At the r2SCAN+rVV10 with HSE06 band edges level, Ag(100) on Nd2O2Se(01-11), coincidence cell 2 (remark: this method failed a lab check: a barrier's change between two metals on one substrate; 4f levels left out) shows an electron barrier of 1.13 eV and a hole barrier of 1.86 eV. At the r2SCAN+rVV10 level, PdCoO2(01-12) on top of TiNiSn(110) shows a shortest distance across of 1.89 Å and an interface dipole of 0.797 eV. At the r2SCAN+rVV10 level, ScB2(11-20) on top of Ag2BaGeS4(100) shows a shortest distance across of 1.87 Å and an interface dipole of -1.35 eV. At the r2SCAN+rVV10 level, MoSe2(0001) on top of BaMg2Bi2(0001) shows a work of separation of 0.415 J/m², a shortest distance across of 2.89 Å and an interface dipole of 0.216 eV. At the r2SCAN+rVV10 level, TiTc(100) on top of TiAl(001) shows a work of separation of 5.44 J/m², a shortest distance across of 2.42 Å and a contact potential of -0.611 eV. According to r2SCAN+rVV10 with HSE06 band edges, I4/mmm TaNi2(001) on Fd-3m C(100), fit 2 (remark: this method failed a lab check: a barrier's change between two metals on one substrate) has an electron barrier of 4.53 eV and a hole barrier of 0.777 eV. According to r2SCAN+rVV10, AuSn(10-10) on top of tetragonal BaTiO3(100) (remark: this method failed a lab check: work of separation) has a work of separation of 0.767 J/m². At the r2SCAN+rVV10 level, Co2Si(101) on top of PdAs2(111) shows a work of separation of 3.24 J/m², a shortest distance across of 2.19 Å and a contact potential of 0.137 eV. According to a dielectric-dependent hybrid+SOC, the junction between CaSnO3 and Pb0.5Ca0.5SnO3 (substrate: BaTiO3(001)) has a hole barrier from the first layer into the second of -1.50 eV, a calculated first layer's gap of 4.80 eV and a calculated second layer's gap of 3.38 eV. At the r2SCAN+rVV10 level, CuRhO2(01-12) on top of Si(100) shows a work of separation of 2.54 J/m², a shortest distance across of 1.71 Å and an interface dipole of -0.169 eV. At the r2SCAN+rVV10 with HSE06 band edges level, SnO/GaS bilayer (remark: this method failed a lab check: barrier for holes) shows a hole barrier from the lower sheet into the upper of -0.725 eV. According to r2SCAN+rVV10, ZrMo2(111) on top of Be2C(111) (remark: this method failed a lab check: work of separation) has a work of separation of 3.01 J/m². According to r2SCAN+rVV10 with HSE06 band edges, RbSmSe2(10-14) on Li3NbO4(110) (remark: 4f levels left out) has a valence offset (film less substrate) of 2.74 eV and a conduction offset (film less substrate) of -0.237 eV. At the r2SCAN+rVV10 level, YScO3(100) on top of KF(100) shows a work of separation of 0.706 J/m², a shortest distance across of 2.13 Å and an interface dipole of 2.61 eV. At the r2SCAN+rVV10 level, the Sn(101)–SnSe monolayer interface shows a unrelaxed work of separation of 0.492 J/m², a spacing of 2.93 Å, a work function of the contact of 4.38 eV and a change of vacuum level on adding the sheet of -0.183 eV. According to r2SCAN with HSE06 band edges, Eu on top of CdS(000-1) (remark: this method failed a lab check: a barrier's change between two contacts on one III–V crystal; this method failed a lab check: a barrier's change between two nitrides or other such compounds on Si or Ge) has an electron barrier of -0.578 eV and a hole barrier of 2.74 eV. According to r2SCAN+rVV10, Lu2SiO5(10-1) on top of TiO2(110) (P42/mnm) has a work of separation of 1.05 J/m², a shortest distance across of 2.04 Å and an interface dipole of -0.388 eV. According to r2SCAN+rVV10, Nb5Ge3(110) on top of AlSb(110) has a shortest distance across of 2.49 Å and an interface dipole of -0.496 eV. At the r2SCAN+rVV10 with HSE06 band edges level, CdCl2/arsenene bilayer shows an electron barrier from the lower sheet into the upper of 0.0193 eV. According to r2SCAN+rVV10, MoP(10-11) on top of Mg2Sn(111) has a shortest distance across of 2.51 Å and an interface dipole of 1.24 eV. At the r2SCAN+rVV10 level, LaOBr/WSe2 bilayer shows a binding energy of 12.8 meV/Å², a spacing of 3.54 Å and an interface dipole of -0.0681 eV. At the r2SCAN with HSE06 band edges level, MoW on amorphous ZrO2 (remark: a learned potential made the glass; doubtful) shows a hole barrier of 3.96 eV. According to r2SCAN+rVV10, FeSe2(101) on top of InGaP2(100) [zincblende (110)] has a work of separation of 0.850 J/m², a shortest distance across of 2.32 Å and an interface dipole of -0.192 eV. According to r2SCAN+rVV10, TiAl(101) on top of PbTi3O7(001) has a shortest distance across of 1.84 Å and an interface dipole of 1.08 eV. According to a dielectric-dependent hybrid+SOC, the junction between β-Ga2O3 and β-Al0.25In0.5Ga1.25O3 (substrate: β-Al0.5In0.5GaO3(010)) (remark: this method failed a lab check: barrier for holes) has a hole barrier from the first layer into the second of -0.0593 eV. According to r2SCAN meta-GGA, URhSi2 [Pnma] has a work of adhesion to Mg(0001) by r2SCAN of 1.40 J/m². According to r2SCAN meta-GGA, Sc2CoCuSn2 [P3m1] has an energy of formation of -0.50 eV/atom. According to HSE06 hybrid DFT, Ge3Te2Se [P-3m1] has a complexity factor of the electrons in HSE06 of 2, an electron mass in HSE06, in the lightest direction of 0.08 mₑ, an electron mass in HSE06, in the heaviest direction of 0.20 mₑ, a least vertical distance from the electrons' band to the next, near its edge, in HSE06 of 0.16 eV, an assured complexity factor of the electrons in HSE06 of 1.4 and an assured density-of-states mass of the electrons in HSE06 of 0.11 mₑ. According to r2SCAN+rVV10 with HSE06 band edges, MoSi2N4/PbI2 bilayer has an electron barrier from the lower sheet into the upper of 0.673 eV. At the r2SCAN+rVV10 with HSE06 band edges level, NbIr(110) on AlP(110) (remark: this method failed a lab check: a barrier's change between two metals on one substrate) shows an electron barrier of 0.618 eV and a hole barrier of 1.65 eV. At the r2SCAN+rVV10 level, Pnma NiSi(001) on I4/mmm Ca4P2O(001) shows a shortest distance across of 2.31 Å and an interface dipole of 2.29 eV. According to r2SCAN+rVV10, CaWO4(001) on top of Cu3NbS4(100) has a work of separation of 0.579 J/m², a shortest distance across of 1.98 Å and an interface dipole of -1.69 eV.